{"compound": "cubic aluminum nitride", "space_group": "F-43m", "system": "+3% [110]/[001] shear strain", "method": "DFT (PBEsol)", "harmonic average of the effective mass of holes over crystal directions [m_e]": 0.687, "E_strain [meV per atom]": 5.315, "shear component of the stress tensor [GPa]": 5.411}
{"compound": "K4OBr2", "space_group": "I4/mmm", "system": "+3% uniaxial strain along [110]", "method": "r2SCAN meta-GGA", "E_strain [meV per atom]": 1.792, "σ (uniaxial, tension positive) [GPa]": 0.651}
{"compound": "trigonal ordered Hf0.75Ti0.25P", "space_group": "P3m1", "method": "DFT (PBEsol)", "D(E) averaged from about 0.2 eV below to about 0.2 eV above E_F [states/eV per atom]": 0.276, "energy relative to the P-6m2 phase [meV per atom]": -0.53}
{"compound": "orthorhombic NiAl3 (nickel trialuminide)", "space_group": "Pmmm", "system": "(001) biaxial strain, ε = +1.6%", "method": "r2SCAN meta-GGA", "remark": "without LO-TO splitting", "highest optical phonon frequency at Γ [1/cm]": 419}